Computed values

With PBEsol, we obtain for NaSbTe2 [P4/mmm] an energy relative to the P3m1 phase of -67.92 meV per atom.